Crystal; Case; Functional; Binding energy of the Mo 3d5/2 photoemission line (zero at the Fermi level, calibrated using one measured line) [eV]; Molybdenum 3d5/2 core-electron binding energy shift (ΔCEBE) from the same level in the substrate [eV]
bare Mo(110); "surface Mo atom (bonded to 10 Mo, and to O of the adsorbate; 0.1 Å above the adsorbate-free surface's top heavy atom; one of 2 alike) beside intact adsorbed MeCHO, coverage 0.89 per nm²"; RPBE ΔSCF on r2SCAN+rVV10 geometries; 227.84; -0.06